Computed values

Crystal & Space group & System & Method & Result \\
\hline
Cu2Ni3 & No. 166 & (10-11) surface plane, t_film = 6.4 Å & PBEsol & calculated band-gap energy 0.0 eV \\
Co7Ti2 & - & (001) film, ca. 12 Å thick & vdW-DF-C09 & total magnetic moment per atom 0.8 μ_B/atom \\